{"compound": "hexagonal KLiSe", "space_group": "P6̄m2", "method": "HSE06", "calculated bandgap energy [eV]": 3.10}
{"compound": "rhombohedral FrOsF₆", "space_group": "R3̄m", "system": "biaxially strained by -1% in the (101̄0) plane", "method": "r²SCANh", "calculated bandgap energy [eV]": 3.31}